{"formula": "ferroelectric Pca2_1 Hf0.5Zr0.5O2(001) film sandwiched between Mo(110) electrodes under short-circuit conditions", "case": "8 cation planes thick, ordered alloy, bcc Mo strained to fit the film, abrupt single-domain model, polarization counted from cubic fluorite, with Ru in place of the metal of the electrode's first plane at its top interface, polarized away from the top interface, planes counted from the interface that the polarization points away from", "xc": "r2SCAN+rVV10", "remark": "not checked against measurements", "density of states at the Fermi level in cation plane 1 [per eV per cation]": 0.068, "density of states at the Fermi level in cation plane 2 [per eV per cation]": 0.0044, "density of states at the Fermi level in cation plane 3 [per eV per cation]": 0.00032, "density of states at the Fermi level in cation plane 4 [per eV per cation]": 2.2e-05, "density of states at the Fermi level in cation plane 5 [per eV per cation]": 4.4e-05, "density of states at the Fermi level in cation plane 6 [per eV per cation]": 0.00060}
{"formula": "shorted capacitor of polar (Pca21) Hf0.5Zr0.5O2 (001) on Ti-ended TiN(111) and under Au(111)", "case": "8 cation planes thick, ordered alloy, rock-salt TiN and fcc Au strained to fit the film, abrupt single-domain model, polarization counted from cubic fluorite, polarized away from the top interface, planes counted from the interface that the polarization points away from", "xc": "r2SCAN+rVV10", "remark": "not checked against measurements; the film became distorted at an interface", "density of states at the Fermi level in cation plane 1 [per eV per cation]": 0.010, "density of states at the Fermi level in cation plane 2 [per eV per cation]": 0.00092, "density of states at the Fermi level in cation plane 3 [per eV per cation]": 7e-05, "density of states at the Fermi level in cation plane 4 [per eV per cation]": 2.6e-05, "density of states at the Fermi level in cation plane 5 [per eV per cation]": 0.00028, "density of states at the Fermi level in cation plane 6 [per eV per cation]": 0.0054}
{"formula": "ferroelectric Pca2_1 HfO2(001) film sandwiched between Mo(110) electrodes under short-circuit conditions", "case": "8 cation planes thick, bcc Mo strained to fit the film, abrupt single-domain model, polarization counted from cubic fluorite, with 1/2 O added and 1/2 H added for each outermost cation at its top interface, polarized away from the top interface, planes counted from the interface that the polarization points away from", "xc": "r2SCAN+rVV10", "remark": "not checked against measurements", "density of states at the Fermi level in cation plane 1 [per eV per cation]": 0.024, "density of states at the Fermi level in cation plane 2 [per eV per cation]": 0.0015, "density of states at the Fermi level in cation plane 3 [per eV per cation]": 9.2e-05, "density of states at the Fermi level in cation plane 4 [per eV per cation]": 9.4e-06, "density of states at the Fermi level in cation plane 5 [per eV per cation]": 3.6e-05, "density of states at the Fermi level in cation plane 6 [per eV per cation]": 0.00051}
{"formula": "ferroelectric orthorhombic (Pca2_1) Hf0.5Zr0.5O2(111) sandwiched between short-circuited Pt(111) electrodes", "case": "6 cation planes thick, ordered alloy, fcc Pt strained to fit the film, abrupt single-domain model, polarization counted from cubic fluorite, polarized from bottom to top, with one O vacancy just above cation plane 4 from the bottom (by its place in the cubic fluorite), on a site that is threefold in the bulk, one per 45 Å², neutral cell, planes counted from the interface that the polarization points away from", "xc": "r2SCAN+rVV10", "remark": "not checked against measurements; an electrode reconstructed; the defect may be spread over several sites", "density of states at the Fermi level in cation plane 1 [per eV per cation]": 0.045, "density of states at the Fermi level in cation plane 2 [per eV per cation]": 0.0030, "density of states at the Fermi level in cation plane 3 [per eV per cation]": 0.00014, "density of states at the Fermi level in cation plane 4 [per eV per cation]": 0.00014, "density of states at the Fermi level in cation plane 5 [per eV per cation]": 0.0028, "density of states at the Fermi level in cation plane 6 [per eV per cation]": 0.047}
{"formula": "polar Pca2_1 Hf0.5Zr0.5O2(001) slab between the Ta faces of two TaN(111) electrodes shorted together", "case": "8 cation planes thick, ordered alloy, rock-salt TaN strained to fit the film, abrupt single-domain model, polarization counted from cubic fluorite, with 1/2 O added for each outermost cation at its top interface, polarized away from the top interface, planes counted from the interface that the polarization points away from", "xc": "r2SCAN+rVV10", "remark": "not checked against measurements; an electrode reconstructed", "density of states at the Fermi level in cation plane 1 [per eV per cation]": 0.077, "density of states at the Fermi level in cation plane 2 [per eV per cation]": 0.0061, "density of states at the Fermi level in cation plane 3 [per eV per cation]": 0.00038, "density of states at the Fermi level in cation plane 4 [per eV per cation]": 3.7e-05, "density of states at the Fermi level in cation plane 5 [per eV per cation]": 5.1e-05, "density of states at the Fermi level in cation plane 6 [per eV per cation]": 0.00070}
{"formula": "wurtzite-phase AlN(0001) film with top and bottom WSi2(110) electrodes shorted together", "case": "8 cation planes thick, tetragonal WSi2 strained to fit the film, abrupt single-domain model, polarized from bottom to top, with one N moved from the film's outermost layer into the electrode at the top interface, one per 75 Å², neutral cell, planes counted from the interface that the polarization points away from", "xc": "r2SCAN+rVV10", "remark": "not checked against measurements; an electrode reconstructed", "density of states at the Fermi level in cation plane 1 [per eV per cation]": 0.0069, "density of states at the Fermi level in cation plane 2 [per eV per cation]": 0.00053, "density of states at the Fermi level in cation plane 3 [per eV per cation]": 5.5e-05, "density of states at the Fermi level in cation plane 4 [per eV per cation]": 1.5e-05, "density of states at the Fermi level in cation plane 5 [per eV per cation]": 6.4e-05, "density of states at the Fermi level in cation plane 6 [per eV per cation]": 0.00074}
{"formula": "a shorted capacitor of polar (Pca21) HfO2 (111) between Re(0001) electrodes", "case": "6 cation planes thick, hcp Re strained to fit the film, abrupt single-domain model, polarization counted from cubic fluorite, planes counted from the interface that the polarization points away from", "xc": "r2SCAN+rVV10", "remark": "not checked against measurements", "density of states at the Fermi level in cation plane 1 [per eV per cation]": 0.061, "density of states at the Fermi level in cation plane 2 [per eV per cation]": 0.0031, "density of states at the Fermi level in cation plane 3 [per eV per cation]": 0.00017, "density of states at the Fermi level in cation plane 4 [per eV per cation]": 0.00034, "density of states at the Fermi level in cation plane 5 [per eV per cation]": 0.0055, "density of states at the Fermi level in cation plane 6 [per eV per cation]": 0.12}
{"formula": "hexagonal wurtzite Al0.86Sc0.14N(0001) slab between the Nb-terminated (111) surfaces of two NbN electrodes shorted together", "case": "8 cation planes thick, ordered alloy with zigzag chains of the rarer cation, rock-salt NbN strained to fit the film, abrupt single-domain model, planes counted from the interface that the polarization points away from", "xc": "r2SCAN+rVV10", "remark": "not checked against measurements", "density of states at the Fermi level in cation plane 1 [per eV per cation]": 0.018, "density of states at the Fermi level in cation plane 2 [per eV per cation]": 0.0013, "density of states at the Fermi level in cation plane 3 [per eV per cation]": 0.00014, "density of states at the Fermi level in cation plane 4 [per eV per cation]": 2.5e-05, "density of states at the Fermi level in cation plane 5 [per eV per cation]": 5.6e-05, "density of states at the Fermi level in cation plane 6 [per eV per cation]": 0.00060}
{"formula": "tetragonal P4mm KNbO3(001) slab between two Co-terminated CoAl(001) contacts held at the same potential", "case": "16 cation planes thick, ending in NbO2 below and KO above, CsCl-type CoAl strained to fit the film, abrupt single-domain model, polarized toward the top interface, reached by spontaneous reversal from the opposite polarity, planes counted from the interface that the polarization points away from", "xc": "r2SCAN+rVV10", "remark": "not checked against measurements", "density of states at the Fermi level in cation plane 1 [per eV per cation]": 0.15, "density of states at the Fermi level in cation plane 2 [per eV per cation]": 0.0033, "density of states at the Fermi level in cation plane 3 [per eV per cation]": 0.014, "density of states at the Fermi level in cation plane 4 [per eV per cation]": 0.00027, "density of states at the Fermi level in cation plane 5 [per eV per cation]": 0.0016, "density of states at the Fermi level in cation plane 6 [per eV per cation]": 2.7e-05}
{"formula": "tetragonal P4mm PbZr0.5Ti0.5O3(001) slab between two Ni-terminated NiAl(001) contacts held at the same potential", "case": "16 cation planes thick, ending in (Zr,Ti)O2 below and PbO above, ordered alloy, CsCl-type NiAl strained to fit the film, abrupt single-domain model, polarized away from the top interface, planes counted from the interface that the polarization points away from", "xc": "r2SCAN+rVV10", "remark": "not checked against measurements", "density of states at the Fermi level in cation plane 1 [per eV per cation]": 0.053, "density of states at the Fermi level in cation plane 2 [per eV per cation]": 0.0096, "density of states at the Fermi level in cation plane 3 [per eV per cation]": 0.0013, "density of states at the Fermi level in cation plane 4 [per eV per cation]": 0.00035, "density of states at the Fermi level in cation plane 5 [per eV per cation]": 4.3e-05, "density of states at the Fermi level in cation plane 6 [per eV per cation]": 1.7e-05}